rev-vdW-DF2//r2SCAN+rVV10 gives Mo(CO)6 adsorbed on a full inhibitor layer of methanesulfonic acid (bound by MeSO3H + OH* → CH3SO3* + H2O; 3.4 per nm²), less one molecule per cell, on non-crystalline SiO2 with 4.1 surface OH groups per square nanometer (slab cell with a surface area of 1.45 nm²) (remark: not checked against measurements; one patch of a glass that a learned potential made; the slab has a lower form) an adsorption energy of the intact molecule, negative when bound of -0.79 eV.
optB88-vdW//r2SCAN+rVV10 gives tetrakis(tert-butoxo)hafnium adsorbed on a full inhibitor layer of aniline (bound by aniline + OH* → C6H6N* + H2O; 4.2 per nm²), less one molecule per cell, on non-crystalline HfO2 with 6.7 surface OH groups per square nanometer (slab cell with a surface area of 1.19 nm²) (remark: not checked against measurements; crowded by its periodic images; one patch of a glass that a learned potential made) an adsorption energy of the intact molecule, negative when bound of -1.51 eV.
r2SCAN+rVV10 gives bis(acetylacetonato)dioxomolybdenum adsorbed on a full inhibitor layer of aniline (bound by aniline → C6H6N* + ½ H2; 2.0 per nm²), less one molecule per cell, on bare W(110) (1.48 nm² cell) (remark: not checked against measurements) an adsorption energy of the intact molecule, negative when bound of -5.96 eV.
r2SCAN+rVV10 predicts that (tert-butyl)(dimethylamino)dimethylsilane adsorbed on clean Cu(111) (slab cell with a surface area of 0.88 nm²) has an adsorption energy of the intact molecule, negative when bound of -0.89 eV.
rev-vdW-DF2//r2SCAN+rVV10 predicts that HfCl4 adsorbed on a full inhibitor layer of benzoic acid (bound by PhCOOH + NH2* → C7H5O2* + NH3; 4.3 per nm²), less one molecule per cell, on amorphous Si3N4 surface with 4.3 NH2 nm⁻² and 4.3 NH nm⁻² (slab cell with a surface area of 1.16 nm²) (remark: not checked against measurements; one patch of a glass that a learned potential made; the slab has a lower form) has an adsorption energy of the intact molecule, negative when bound of -0.51 eV.
r2SCAN+rVV10 predicts that ZrCl4 adsorbed on a full inhibitor layer of butanethiol (bound by BuSH → C4H9S* + ½ H2; 5.6 per nm²) on bare TiN(100) (1.78 nm² cell) (remark: not checked against measurements; the reference layer relaxed to a lower form) has an adsorption energy of the intact molecule, negative when bound of -0.34 eV.
r2SCAN+rVV10 gives H2 adsorbed on a full inhibitor layer of ethanethiol (bound by EtSH → C2H5S* + ½ H2; 6.3 per nm²) on clean Ru(0001) (slab cell with a surface area of 1.57 nm²) (remark: this method missed its lab check on layers' densities and losses) an adsorption energy of the intact molecule, negative when bound of -0.04 eV.
HSE06-D3(BJ)//r2SCAN+rVV10 gives tetrakis(dimethylamido)hafnium adsorbed on a full inhibitor layer of (dimethylamino)trimethylsilane (bound by SiMe3(NMe2) + H* → SiC3H9* + C2H7N; 3.0 per nm²), less one molecule per cell, on hydroxylated monoclinic ZrO2(-111), with 4.5 bridging OH per nm² (1.33 nm² cell) (remark: not checked against measurements; includes a rearrangement of the surface) an adsorption energy of the intact molecule, negative when bound of -1.02 eV.